Within vdW-DF-C09, Sr2RuSnO6 (I4/m, No. 87) (-1.2% uniaxial deformation along [100]) (remark: not the ground state) is found to have a total magnetic moment per atom of 0.20 μB per atom. Within PBEsol, Ti6Co3Al7 (Pmm2) (at 10 GPa) is found to have a total magnetic moment per atom of 0.00 μB per atom. Within PBE+U, LiBaNiF6 (P-31c, No. 163) is found to have a total magnetic moment per atom of 0.33 μB per atom. LaNi2 (Fd-3m) (on the lattice of ZrNi2) was studied in LDA, where its total magnetic moment per atom equals 0.00 μB per atom. Within LDA, SrBaRu2O6 (P4/mmm, No. 123) (remark: doubtful) is found to have a total magnetic moment per atom of 0.20 μB per atom. Within PBEsol, LiVO2 (P4/mmm) (remark: not the ground state) is found to have a total magnetic moment per atom of 0.30 μB per atom. Within LAK, Fe2Co3Ni3 (P4mm) is found to have a total magnetic moment per atom of 1.72 μB per atom. Within PBE, TiVO4 (I-4m2, No. 119) (-2.4% uniaxial deformation along [001]) is found to have a total magnetic moment per atom of 0.16 μB per atom. BaSrReSnO6 (P3m1, No. 156) was studied in PBEsol, where its total magnetic moment per atom equals 0.10 μB per atom. Within LDA, WVS2Se2 (P3m1, No. 156) (at the lattice parameters of WMoS2Se2) is found to have a total magnetic moment per atom of 0.00 μB per atom. Within PBE, VFe2Sn (I4/mmm, No. 139) (+1% biaxial strain parallel to (100)) is found to have a total magnetic moment per atom of 0.00 μB per atom. TiTaO4 (Cmmm) was studied in PBEsol, where its total magnetic moment per atom equals 0.10 μB per atom.